| formula | space group | system | functional | remark | result |
|---|---|---|---|---|---|
| gas-phase reaction Cu(hfac)(NCMe) → Cu(hfac) + MeCN | - | NCMe: acetonitrile, hfac: hexafluoroacetylacetonato | PBE0-D3(BJ) | this method missed its lab check | bond dissociation enthalpy, ΔH_298 139.1 kJ/mol; reaction entropy at 298 K and 1 bar 120 J/(mol K) |
| an adlayer of CH2CHCH2 on Mo(111) | - | 1.2 nm² cell | rev-vdW-DF2 | - | φ (coverage 3.3 nm⁻²) 3.53 eV; mean net charge per adsorbate from Bader analysis, coverage 3.3 per nm² -0.93 e; φ (coverage 4.2 nm⁻²) 3.60 eV; mean net charge per adsorbate from Bader analysis, coverage 4.2 per nm² -0.87 e; φ (coverage 5.0 nm⁻²) 3.49 eV; mean net charge per adsorbate from Bader analysis, coverage 5.0 per nm² -0.79 e |
| reaction NbCl5* + SiH3* → NbCl4* + SiH3Cl* on the Si-terminated NbSi2(10-12) surface | - | - | harmonic transition-state theory on r²SCAN+rVV10//rev-vdW-DF2 | the same calculation in rev-vdW-DF2 missed its lab check on barriers; only an estimate, as no saddle converged; further bonds break past the saddle | log10 of the forward reaction rate per site in s⁻¹ at unit coverages and 200 °C -3.1; log10 of the forward reaction rate per site in s⁻¹ at unit coverages and 300 °C -0.2; log10 of the forward reaction rate per site in s⁻¹ at unit coverages and 400 °C 1.9; log10 of the reverse rate constant in s⁻¹ at 300 °C, per site at unit coverages -1.3 |
| CH3CH2CH2(ads) on Al-terminated CuAl2(001), θ phase | - | - | rev-vdW-DF2 | - | shortest C–Al bond length between adsorbate and surface 2.02 Å; C–C bond length in the adsorbate 1.53 Å |
| the aqueous cleavage of the Ge-O bond of GeF3-OSiH3 (a cluster model of SiGe's oxide) by HCl | - | 3 further explicit waters, etchant at 1 mol/L, its parts already together, associative path | PBE0-D3(BJ)/SMD//B3LYP-D4 | this method missed its lab check | Gibbs free energy at 25 °C of the fifth transition structure (breaking Ge–O bond) referenced to the infinitely separated reactants 2.4 kJ/mol; product-complex free energy at 25 °C, referenced to the free reactants -23.4 kJ/mol |
| gas-phase dissociative ionization e⁻ + WCl5(NCMe) → WCl5 + MeCN⁺ + 2 e⁻ | - | NCMe: acetonitrile | r²SCAN-D4//ωB97X-D3(BJ) | not checked against measurements | reaction threshold energy from thermochemistry at 0 K 12.53 eV |
| H-terminated Si0.75Ge0.25(001)-(2×1), pseudomorphically strained to Si (−1.0%) | - | reaction SiCl2(g) + H* → SiHCl2* (insertion in a surface bond) at a surface Si atom, 2.36 nm² supercell | HSE06-D3(BJ)//r²SCAN+rVV10 | not checked against measurements; one random arrangement of the alloy | E_ads of the unreacted molecule (negative = bound) -0.94 eV; reaction energy from separated reactants to product -2.17 eV |
| diamond cubic silicon | - | interstitial Y atom, charge +1, spin 1, about C3v symmetry, nucleus: Si with 4 Si at 2.31 to 2.35 Å, 4.87 Å from the atom with the most spin, mean of 3 alike | DFT-HSE06 | the ground state is unsure; the isotropic part lacks core polarization | ²⁹Si HFC Axx (principal value of smallest magnitude) -7.88 MHz; intermediate-magnitude principal value of the ²⁹Si hyperfine tensor -8.29 MHz; largest-magnitude principal value of the ²⁹Si hyperfine tensor -8.45 MHz |
| alpha-quartz silica | P3221 | interstitial Au atom | r²SCAN with HSE06 band edges | a lower state may be missing; a further charge may be stable | lowest stable net charge -1 e |
| o-hafnium oxide | Pca21 | interstitial H atom, charge 0, spin 1/2, about C1 symmetry, nucleus: Hf with 7 O at 2.05 to 2.22 Å, 4.6 Å from the atom with the most spin | PBEsol on HSE06 geometries | this charge is never the stable one; the electron may be partly the host's own | net spin within the atom's Voronoi cell 0.018 electrons |
| ordered Mg0.125Zn0.875Se | F-43m | Zr substitutional on Mg, ordered alloy, elemental reference states for all atomic chemical potentials | rev-vdW-DF2 with HSE06 band edges | not checked against measurements | defect formation energy at mid-gap 1.06 eV; energetically most favorable charge state, Fermi level halfway between VBM and CBM 2 e |
| cubic indium arsenide | F-43m | interstitial Cu atom | DFT-HSE06 | - | closest copper–arsenic distance, charge state +1 2.47 Å |